DFT results

At the r2SCAN level, a neutral Pt vacancy (next to 4 Ge, 2 Pd, 2 Pt and 2 Si) in Pd3Pt5Si2Ge6 (Pm) (32-atom cell) shows a mean outward shift of the defect site's first shell of neighbours of -0.075 Å and a largest shift of a host atom of 0.218 Å. According to r2SCAN, a neutral strontium vacancy (VSr) (site 1 of 2) in trigonal Al2TiSr3O9 (P-3m1) (45-atom cell) has a mean outward shift of the defect site's first shell of neighbours of 0.054 Å and a largest shift of a host atom of 0.084 Å. According to r2SCAN, a neutral arsenic vacancy (VAs) (5-fold site) in orthorhombic MoAs2 (Cmc2_1) (36-atom cell) has a mean outward shift of the defect site's first shell of neighbours of 0.058 Å and a largest shift of a host atom of 0.117 Å. At the HSE06+D3 level, a neutral tellurium vacancy (VTe) (3-fold site) in monoclinic Sb4SSe3Te2 (Cm) (30-atom cell) shows a mean outward shift of the defect site's first shell of neighbours of -0.188 Å and a largest shift of a host atom of 0.434 Å. At the r2SCAN level, a neutral palladium antisite on the magnesium site (PdMg) in tetragonal Pd3ScMg2 (P4/mmm) (24-atom cell) shows a mean outward shift of the defect site's first shell of neighbours of -0.001 Å and a largest shift of a host atom of 0.206 Å. According to r²SCAN+rVV10, a neutral Te vacancy (site 2 of 5) in Pd4Te5S3 (P3m1) (36-atom cell) has a mean outward shift of the defect site's first shell of neighbours of -0.203 Å and a largest shift of a host atom of 0.319 Å. According to r2SCAN, a neutral manganese vacancy (VMn) in tetragonal Mn2Rb3Br7 (I4/mmm) (24-atom cell) (remark: not the ground state) has a mean outward shift of the defect site's first shell of neighbours of 0.209 Å and a largest shift of a host atom of 0.236 Å. At the r²SCAN+D3(BJ) level, a neutral selenium vacancy (VSe) (site 3 of 9) in trigonal Hf5SSe9 (P3m1) (45-atom cell) shows a mean outward shift of the defect site's first shell of neighbours of 0.324 Å and a largest shift of a host atom of 0.347 Å.